BEEF-vdW predicts that CrB-type VB (Cmcm) has an electronic density of states near the Fermi level (within about 0.4 eV) of 0.334 states/eV per atom.
HSE06 gives hexagonal IrGe (P6_3/mmc) an electronic density of states near the Fermi level (within about 0.4 eV) of 0.283 states/eV per atom.